Within r2SCAN, Co4Pt (I4/m) is found to have a ΔHf of -0.04 eV/atom.
AgIrF6 (R-3) was studied in r2SCAN, where its computed E_gap equals 0.25 eV.
Sc4Rh3Al (P4/mmm) was studied in r2SCAN, where its N_3d(EF) of Sc in states/(eV·Sc atom) equals 0.41, its N_4d(EF) of Rh in states/(eV·Rh atom) equals 0.40 and its N_3p(EF) of Al in states/(eV·Al atom) equals 0.36.
Within HSE06, NaH3 (C2/m) is found to have a computed Eg (direct) of 4.95 eV and a computed band gap including spin-orbit coupling of 3.94 eV.
ZnPdScO4 (C2/c) was studied in r2SCAN, where its magnetic moment per atom equals 0.00 μB per atom.
Y2CoSi (Amm2) was studied in r2SCAN, where its bulk elastic modulus equals 72 GPa.
Pd6Ag5Te (Immm) was studied in r2SCAN, where its resistivity × MFP, worst axis equals 21.1 ×10⁻¹⁶ Ω m².
Y2TiPd9 (P4/mmm) was studied in r2SCAN, where its distance between nearest palladium atoms equals 2.72 Å, its NN Ti–Pd separation equals 2.72 Å and its NN Y–Pd separation equals 2.85 Å.
Hf2ZrSb (Cmcm) was studied in r2SCAN, where its spectral width of the indefinite-permittivity range equals 0.23 eV and its mean interband ε″ (800–2500 nm) equals 27.
MgHfPd2Sb2 (I-42d) was studied in r2SCAN, where its bulk elastic modulus equals 109 GPa.
Within r2SCAN, NbCoNiRh (Pmmm) is found to have a reflectivity (450 nm) of 66 %, a reflectivity (550 nm) of 65 %, a reflectivity (633 nm) of 66 % and a reflectivity (650 nm) of 66 %.
Li2Hg(HF2)F4 (C2/m) was studied in r2SCAN, where its maximum spin moment within an atomic sphere equals 0.32 Bohr magnetons.
NaErS2 (R-3m) was studied in r2SCAN, where its erbium 5d occupation number per atom equals 1.8, its sulfur 3p occupation number per atom equals 4.9 and its mean energy of the filled sulfur 3p states measured from the valence band edge equals -1.61 eV.
lanthanum hafnium oxynitride (I2_12_12_1) was studied in r2SCAN + SOC, where its valence-band spin splitting equals 0.00 meV, its conduction-band spin splitting Δc equals 0.00 meV and its conduction-band spin-splitting constant α equals 0.06 eV Å.
Within r2SCAN, AcPd4H6 (P1) is found to have a reflectivity (450 nm) of 32 %, a reflectivity (550 nm) of 36 %, a reflectivity (633 nm) of 38 % and a reflectivity (650 nm) of 38 %.
Na2Pb2Ge2O7 (P-3) was studied in r2SCAN, where its hull distance equals 0.0 meV per atom, its cohesive energy of the solid equals 4.45 eV/atom, its mass density equals 6.01 g cm⁻³ and its formation enthalpy with spin-orbit coupling equals -1.693 eV/atom.
CsCdScF6 (Imma) was studied in r2SCAN, where its hull distance equals 20 meV per atom, its cohesive energy of the solid equals 4.64 eV/atom and its mass density equals 4.02 g cm⁻³.
SrCuZn2F8 (Cmmm) was studied in r2SCAN, where its magnetic moment per atom equals 0.08 μB per atom.
FePt9Al2 (P4/mmm) was studied in r2SCAN, where its average Bader volume of Fe equals 9.5 Å3, its average Bader volume of Pt equals 17.4 Å3 and its average Bader volume of Al equals 5.1 Å3.
Within r2SCAN, Rb3H2(BH4) (Cmc21) is found to have a me* (DOS) of 2.1 m₀, an effective DOS Nc (T = 300 K) of 7.5e+19 cm^-3, a splitting between the lowest and second-lowest conduction bands of 0.32 eV, a hole effective mass of 4.1 m₀, a valence-band density-of-states effective mass of 4.8 m₀ and an effective density of states in the valence band at 300 K of 2.7e+20 cm^-3.
KBiMgF6 (P-31c) was studied in r2SCAN shifted to the HSE06 gap, where its index of refraction at 589 nm for light polarized perpendicular to the c-axis equals 1.54 and its refractive index nc at 589 nm equals 1.49.
Within r2SCAN, Ta4InSnC2 (P-6m2) is found to have a total DOS at the Fermi energy calculated with SOC of 0.40 per eV per atom.
Within r2SCAN, Zn2ScO2(PO4) (C2/c) is found to have an average Bader volume of Zn of 11.1 Å3, an average Bader volume of Sc of 8.4 Å3, an average Bader volume of P of 2.6 Å3 and an average Bader volume of O of 13.7 Å3.
Within r2SCAN+U, BaLa2Co3O9 (Cm) is found to have a Bader partial charge averaged over Ba sites of 1.57 e, a Bader partial charge averaged over La sites of 2.18 e, a Bader partial charge averaged over Co sites of 1.66 e and a Bader partial charge averaged over O sites of -1.21 e.